Simulation summary

AgIn$_{2}$ [#123] by r²SCAN-L -> mean density of states in a window of roughly ±0.2 eV centred on E$_{F}$ 0.364 states/eV per atom